1. sphalerite-type GaN with Mg and Mo occupying 6.25% and 2.08% of the cation sublattice, respectively, unstressed, disorder represented by a single Ga<sub>44</sub>Mg<sub>3</sub>MoN<sub>48</sub> quasirandom cell: HSE06 on r²SCAN+rVV10 geometries (remark: not checked against measurements) energy referenced to the wurtzite polymorph 13.0 meV per formula unit
2. Al<sub>0.75</sub>Sc<sub>0.25</sub>N, layered hexagonal, buckling suppressed by constraint, cation-site dopants Ca (4.17%) and Si (4.17%), unstressed, disorder represented by a single Al<sub>32</sub>Sc<sub>12</sub>Si<sub>2</sub>Ca<sub>2</sub>N<sub>48</sub> quasirandom cell: HSE06 on r²SCAN+rVV10 geometries (remark: not checked against measurements) energy referenced to the wurtzite polymorph 131.7 meV per formula unit
3. sphalerite-structure BeO:Zn (25 at.% of cations), unstressed, disorder represented by a single Be<sub>36</sub>Zn<sub>12</sub>O<sub>48</sub> quasirandom cell: DFT-LDA (remark: not checked against measurements) energy referenced to the wurtzite polymorph 12.2 meV per formula unit
4. layered hexagonal (held flat) Zn0.67Mg0.33O with uncompensated vacancies on 4.17% of the O sites, stress-free, one quasi-random Zn32Mg16O46 cell: r2SCAN meta-GGA (remark: not checked against measurements) energy referenced to the wurtzite polymorph 64.9 meV per formula unit